Calculated properties

CuPt [P4/mmm], at 3 GPa | MEAM (force field) | average volume per atom: 13.3 A^3/atom
V2Se5 [I4/mmm] | WC | density of states N(E) averaged over approximately EF ± 0.2 eV: 0.742 states/eV per atom
L10 PtMn | DFT (LDA) | total magnetic moment per atom: 0.00 μB/atom
VSe [P6_3/mmc] | PW91 (remark: doubtful: it includes the strain energy of another functional's geometry) | E_f: -0.47 eV per atom